Calculated properties

At the r2SCAN+rVV10 level, a Li_{i}^× center in Sn2GeSi [P-6m2, no. 187] (32-atom cell, from the pure elements) (remark: doubtful: it includes the strain energy of another functional's geometry) shows a formation energy E_f of -0.1 eV. At the GGA-PBEsol level, a neutral Al-on-Ga antisite (site 2 of 3) in Ga2AlP3 [P-4m2] (48-atom cell, from the pure elements) shows a formation energy E_f of -0.3 eV. At the GGA-PBEsol level, a Cr_{Hf}^× center in Cr4Hf2Ge5 [Ibam, no. 72] (44-atom cell, from the pure elements) shows a formation energy E_f of 1.8 eV. At the GGA-PBEsol level, an Al_{Ti}^× center in Ti2Al5 [I4/mmm, no. 139] (35-atom cell, Ti-rich) shows a formation energy E_f of -0.3 eV.